First-principles data

OV⁰ in 3C-SiC with cap Ge+Ge at (+1.5, +1.5, −1.5)% strain
functional: our DFT code (PBE)
ZPL position: 1.150 eV
Huang–Rhys parameter S: 0.832
τ_rad: 41.7 ns
Stark dipole moment along z: -1.33 D

Tl2HgO2 [I4/mmm]
functional: r2SCAN+rVV10
net magnetization: 0.00 μ_B/atom

GaAs, doped with 10^18.5 cm⁻³ Be, grown at 850 °C with anion share 0.5
functional: VASP (PBEsol)
remark: in holes, at the solubility limit
log10 of the doping limit in cm⁻³: 20.73

Pb2MgUO6 [P21/c]
functional: DFT-r2SCAN
ρ: 9.09 g/cm³
E_hull (compound itself excluded from the hull): 40 meV/atom
cohesive energy (E_coh): 5.40 eV per atom